Calculated properties

We ran HSE06 on a Zn interstitial defect in C-type Y2O3 (in the lowest form on its migration path) (remark: not checked against measurements) and found that its lowest principal value of the defect elastic dipole, q = +2, Fermi energy at the valence-band maximum (expansion positive) is 7.5 eV, its intermediate principal double-force moment of the defect (elastic dipole, positive = expansive), charge +2, Fermi level at the top of the valence band is 9.8 eV and its maximum principal elastic dipole, charge +2, E_F − E_VBM = 0 (positive for expansion) is 13.0 eV. When a free-standing (110) film of 6 cation layers cut from rutile (P42/mnm) SnO2 (2×1 cell, bare, doped with 2 In for Sn and 1 O vacancy per 43 Å² cell, dopants in the outermost cation layer) is calculated with LDA on r²SCAN+rVV10 geometries (remark: not checked against measurements), the solution energy (taking up bixbyite In2O3 and giving off rutile SnO2) is 0.056 eV per In and the change in E_vac(dopant side) − E_vac(far side) due to doping is -0.73 eV. We ran ωB97X-D3(BJ) on gaseous Ti(OMe)4(NHMe2)⁻ (doublet, anion of: (dimethylamine)tetramethoxotitanium) and found that its largest O–Ti–O bond angle is 124 degrees. We ran RPBE//rev-vdW-DF2 on SiICH3 adsorbed on the Si-terminated HfSi(210) surface (b < c < a) (remark: the same calculation in rev-vdW-DF2 missed its lab check) and found that its formation energy (gas-phase reference states: CH4, SiH4, HI, H2) is -0.80 eV. We ran PBEsol on HSE06 geometries on Hg on Si's site in zinc-blende SiGe (space group F-43m) (an ordered alloy, charge -1, spin 1/2, about Cs symmetry, nucleus: Hg with 4 Ge at 2.50 to 2.63 Å, part of the defect, 2.63 Å from the atom with the most spin) (remark: sensitive to the k-mesh) and found that its site spin magnetisation (Voronoi-cell integration) is 0.092 electrons. When the etch step (*O)2SiF2 + HCl(g) + NH3(g) → (*O)SiClF2 + *OH + NH3(g) (HCl breaking the Si-O back bond, with NH3 as the proton's relay; once the site has reacted with 1 HF) on hydroxylated (101) face of α-cristobalite (SiO2) bearing 4.9 Q³ silanols per nm² (1.63 nm² cell) is calculated with rev-vdW-DF2//r²SCAN+rVV10 (remark: not checked against measurements; a better way to the gas may need less), the energy required to desorb the volatile reaction product is 0.74 eV. When an adsorbed nickel cluster of 6 atoms on clean GaN(10-10) (unreacted with the surface) is calculated with HSE06+D3(BJ)//r²SCAN+rVV10 (remark: the same calculation in r2SCAN+rVV10 missed its lab check; the program warned about an electronic state; the flat form isn't level), the energy of the heaped or upright form relative to the flat-lying form is 0.26 eV. We ran r²SCAN on the V_Nb–Cl complex in Nb4N3 (space group I4/mmm) (the lowest of the inequivalent Nb sites, Cl next to 5 Nb and 8 N, including the vacancy's formation, Cl taken from Cl2 gas, removed Nb referred to the pure element) (remark: not checked against measurements) and found that its dissolution energy neglecting zero-point vibrations is 1.37 eV and its dissolution energy including zero-point vibrational energy is 1.41 eV. When a surface O atom (bonded to H and 3 La; 0.4 Å above the adsorbate-free surface's top heavy atom) beside reacted acetylacetone (enol) (split into C5H7O2 (on La) and H (on O)) on hexagonal La2O3 with a bare (0001) surface (coverage 0.83 per nm²) is calculated with PBEsol ΔSCF on r²SCAN+rVV10 geometries (remark: its lab check passed, but had no case like this; the substrate's O line converged slowly; other products may be lower; a little less sure, as it converged slowly), the O 1s core-level shift with respect to the substrate line is 2.41 eV. We ran HISS on antimony replacing a dangling-bond germanium atom back-bonded to three germanium atoms close to the Ge(001)–GeO2 interface (1.4 Å into the Ge from interface 2) (remark: one site in one model; not checked against measurements) and found that its passivation reaction energy (negative if exothermic) exchanging atoms with rhombohedral Sb and Ge (Fermi level at mid-gap of Ge) is -0.81 eV. When an N atom (bonded to 3 Co of the surface) of adsorbed atomic N on bare Co(0001) (coverage 1.19 per nm²) is calculated with PBEsol ΔSCF on r²SCAN+rVV10 geometries, the N 1s core-level binding energy relative to E_F (calibrated against one experimental peak) is 396.77 eV. We ran transition-state theory on HSE06//r²SCAN+rVV10 with r²SCAN+rVV10's prefactor on a single Mn adatom on monolayer MoTe2 (remark: the same calculation in r2SCAN+rVV10 missed its lab check on barriers; assumes that the spin changes freely along the path) and found that its rate constant k_hop(25 °C) per path, easiest direction is 6.7e+07 s⁻¹, its rate constant k_hop(100 °C) per path, easiest direction is 6.2e+08 s⁻¹, its rate constant k_hop(250 °C) per path, easiest direction is 7.9e+09 s⁻¹ and its rate constant k_hop(400 °C) per path, easiest direction is 3.3e+10 s⁻¹. We ran r²SCAN on N on the O site next to N on the O site in ferroelectric orthorhombic HfO2 (charge +3, at a 3-fold site of O and a 4-fold site of O, C1 symmetry, atom: the other of the defect's two N, with 1 N and 2 Hf as neighbours) and found that its largest wavenumber from the one-atom partial Hessian (rest of the lattice frozen) is 1344 cm-1, its second-highest vibrational wavenumber from the single-atom partial Hessian (all other atoms frozen) is 578 cm-1 and its single-atom vibrational frequency in the softest direction with all other atoms frozen is 322 cm-1. When monolayer PtSe2 on a polar monolayer of α-In2Se3-type In2Te3 (2×2 on √3×√3 cells, rotated by 30°, the polar layer strained to fit, the polar layer's dipole towards PtSe2, which lies on its fourfold side) is calculated with optB86b-vdW (remark: not checked against measurements; sensitive to the choice of valence shells), the binding energy per area between adjacent layers is 16.83 meV Å⁻² and the interlayer gap Δz between the interfacial atomic planes is 3.420 angstrom. We ran B3LYP-D4/C-PCM with no outer waters on the [Hg(C2H3O2)(OH)(H2O)2] species in an aqueous medium (distorted seesaw, singlet, ligand bound by 1 carboxyl O; ligand, in any protonation state: acetate) and found that its O–H bond length of the H with the most positive partial charge is 0.970 angstrom, its zero-point vibrational energy is 283.3 kJ/mol and its coordination number of mercury is 4. We ran HSE06 on r²SCAN geometries on an H atom (of a hydroxyl; nearest O at 0.982 and 1.81 Å; its O has In at 2.24 Å (which has 5 O), In at 2.29 Å (6 O), In at 2.37 Å (6 O)) at interstitial H (charge -1; as a hydroxyl; nearest metals In at 2.4 Å, In at 2.5 Å, In at 2.5 Å, In at 2.9 Å and Ga at 3.2 Å) in amorphous In-Ga oxide (In:Ga = 2:1) (remark: such values missed their lab check, which had only other elements; a learned potential made the glass; it may ionize in a larger cell; metals trap two of the electrons, and in HSE06 such forms are almost never as stable as charge +1; includes a lasting rearrangement of the glass) and found that its quadrupolar coupling C_Q(²H) is 0.247 MHz and its asymmetry parameter of the nuclear quadrupole interaction is 0.05. When a shorted capacitor of polar (Pca21) Hf0.5Zr0.5O2 (001) on Ti-ended TiN(111) and under Au(111) (8 cation planes thick, ordered alloy, rock-salt TiN and fcc Au strained to fit the film, abrupt single-domain model, polarization counted from cubic fluorite, polarized away from the top interface) is calculated with r²SCAN+rVV10 (remark: not checked against measurements; the film became distorted at an interface), the out-of-plane electric field in the film (negative when opposite to the polarization) is -10.9 MV/cm. When B on Si's site next to C on Si's site in 4H-SiC (space group P63mc) (4H polytype, charge 0, spin 1/2, on the quasi-cubic site of Si and the quasi-cubic site of Si, about C1 symmetry, nucleus: Si with 4 C at 1.88 to 1.92 Å, 4.31 Å from the atom with the most spin) is calculated with PBEsol on HSE06 geometries (remark: the isotropic part lacks core polarization), the ²⁹Si a_iso is -16.0 MHz and the silicon-29 dipolar hyperfine coupling constant (A∥ − A_iso)/2 is -2.62 MHz. When heavily doped Si (Fd-3m) with Se substituting for 0.781% of the host atoms (3.9×10²⁰ cm⁻³) (periodic array of neutral dopants, at the undoped r2SCAN lattice, no spin-orbit coupling) is calculated with TASK on r²SCAN geometries (remark: not checked against measurements; its carriers are neither clearly free nor bound; the conduction band edge is ill-defined), the shift with doping of the lowest-lying state of the split conduction band minimum (CBM) is -0.229 eV, the spectral weight of the lowest level of the split conduction band edge is 45 %, the ΔE of the second-lowest split CBM level (doped minus undoped) is 0.033 eV, the spectral weight of the second-lowest CBM-derived level is 30 %, the doping-induced shift of the third-lowest sublevel of the split conduction band edge is 0.209 eV and the spectral weight of the third-lowest split conduction-band-edge level is 23 %. We ran HSE06 on Te on the O site in m-ZrO2 (charge -1, spin 1/2, on the O site with 3 Zr at a mean 2.09 Å, about C1 symmetry, nucleus: O with 4 Zr at 2.11 to 2.28 Å, 2.11 Å from the atom with the most spin) and found that its ¹⁷O isotropic hyperfine coupling constant is 2.00 MHz, its anisotropic part b of the ¹⁷O hyperfine interaction (A∥ = a_iso + 2b) is -6.55 MHz, its ¹⁷O NQCC is -0.54 MHz, its nuclear quadrupole coupling asymmetry η is 0.39, its site spin magnetisation (Voronoi-cell integration) is 0.069 electrons and its spin-up minus spin-down p occupation in the atom's PAW sphere is 0.013 electrons. When diffusion of the interstitial B along the Σ11 (113)[1-10] symmetric tilt grain boundary in fluorite NiSi2 is calculated with r²SCAN (remark: not checked against measurements; some host atoms leave their sites in the lowest form), the E_seg relative to the same defect in bulk NiSi2 (negative = bound) is -3.28 eV. We ran optB88-vdW//rev-vdW-DF2 on Rh(100) with adsorbed SiCl4 (remark: the same calculation in rev-vdW-DF2 missed its lab check on binding energies) and found that its harmonic free energy of adsorption at 10 Pa and 200 °C is 0.46 eV, its harmonic free energy of adsorption at 10 Pa and 300 °C is 0.69 eV and its harmonic free energy of adsorption at 10 Pa and 400 °C is 0.92 eV. We ran optB88-vdW//rev-vdW-DF2 on the reaction Zr(MeCp)2(CH3)* → Zr(MeCp)(CH3)* + (MeCp)* on Si-terminated ZrSi2(021) (axes c < a < b) (remark: the same calculation in rev-vdW-DF2 missed its lab check; DFT didn't follow the whole path; further bonds break past the saddle) and found that its activation energy (E_a) relative to the adsorbed reactant state is 0.93 eV. When an ordered monolayer of the sulfonic acid C6H6O3S (R-SO3H → RSO3* + ½ H2, R = phenyl) on bare RuAl(110) surface is calculated with BEEF-vdW on rev-vdW-DF2 geometries (remark: this kind of calculation missed its lab check; r2SCAN+rVV10's magnetism here may be an artefact; at one density or more, a ring has leant over, and binds through its carbons), the preferred areal density based on per-molecule energy (3.19 versus 3.99) is 3.99 molecules/nm². We ran a mean-field microkinetic model on optB88-vdW//rev-vdW-DF2 (worse than guessing on published processes) on thermal ALD of ZrAl3 on Al-terminated D023-ZrAl3(110) from Zr(N(CH3)2)4, then AlI3, then H2 (doses: 10 Pa for 2 s then 100 Pa for 10 s then 100 Pa for 10 s, with 5 s purges) (remark: this model missed its lab check; growth from the precursor alone may be false; the model has no sink for the precursor's carbon, so any that stays limits growth; saturation is unsure, as dense layers rebuild the surface; no growth of ZrAl3, with solid ZrC favoured; that may be false, as this functional puts deposition too far uphill) and found that its net growth per cycle (GPC) of Al at 200 °C is -0.030 atoms/nm² and its net growth per cycle (GPC) of Zr at 200 °C is -0.013 atoms/nm². When an added F atom (bonded to 1 Al at 1.92 Å and 1 Ge at 2.02 Å with an angle of 126°; 0.4 Å into the amorphous Al2O3 from the interface) at a Ge dangling bond (backed by three Ge) with added F (charge 0; 0.1 Å into the amorphous Al2O3 from the interface) in a stack of Al2O3 layer on the (001) surface of germanium is calculated with HSE06 ΔSCF (remark: atoms' shifts narrowly missed their lab check; one small model of the interface; includes a wider rearrangement of the stack), the F 1s BE (vs. Ge VBM, calibrated to one measured peak) is 683.98 eV. We ran harmonic transition-state theory on RPBE//rev-vdW-DF2 on CHC(O)CO(ads) → CHC(C)O(ads) + O(ads) on the Ir(100) surface and found that its log₁₀ of the forward rate constant k_f (s⁻¹) at 200 °C is 3.1, its log₁₀ of the forward rate constant k_f (s⁻¹) at 300 °C is 4.8, its log₁₀ of the forward rate constant k_f (s⁻¹) at 400 °C is 5.9 and its log10(k_rev/s⁻¹) at 300 °C, per site at unit coverages is 4.8. We ran r²SCAN+rVV10 on an α-In2Se3-structured GaInSe2Te monolayer ordered Se-Ga-Te-In-Se from its bottom face (the polar form is the one with its fourfold metal below, uniform polarization reversal at fixed lattice, starting with the fourfold metal below and sixfold above, s is the path length over all atoms) (remark: not checked against measurements; rough, as the gap is nearly or fully closed) and found that its electrostatic potential step ΔV at path length s = 4.59 Å (upper minus lower vacuum) is 1.02 V. We ran RPBE on rescaled r²SCAN geometries on a freestanding (111) thin film (t = 0.35 nm) of AuAl2 (space group Fm-3m) (3 atomic layers, both faces Al-terminated and cut 0.87 Å above the next Au layer, 300 K, current along [10-1]) (remark: not checked against measurements) and found that its ballistic Landauer conductance per width is 4.52 G₀/nm, its ballistic conductance normalised to cross-sectional area is 0.995 ×10¹⁵ S/m², its (G_bal/A)/(G_bal/A)_bulk is 1.43 and its bulk-normalized conductivity (CRTA, same τ as bulk) is 1.31. When an O atom (bonded to 3 In and 1 Zn; 3.53 Å from the defect) at an O vacancy holding two H (charge 0; as two H on metals; the missing O was bonded to 2 In and 1 Ga; nearest metals In at 1.8 Å, In at 2.1 Å, Ga at 2.9 Å, In at 3.2 Å and In at 3.5 Å) in In-Ga-Zn oxide (amorphous, 10:1:1 metal atomic ratio) is calculated with HSE06 on r²SCAN geometries (remark: such values missed their lab check; a learned potential made the glass), the ¹⁷O quadrupolar coupling constant C_Q is -5.08 MHz. We ran r²SCAN on Hg on Ge's site in diamond-cubic Ge (space group Fd-3m) (in its lowest form at each charge) and found that its principal value of the isotropic elastic dipole tensor, P, for q = -2 and E_F = E_VBM (positive = expansive) is 5.4 eV. When Ca on the vanadium site in V2N (space group P-31m) is calculated with r²SCAN, the Ca Bader charge is 1.12 e, the Ca site moment, m(Ca) is 0 μ_B, the V_rel is 9.4 Å³, the shortest Ca-N interatomic distance is 2.15 angstrom and the shortest Ca-V interatomic distance is 2.78 angstrom.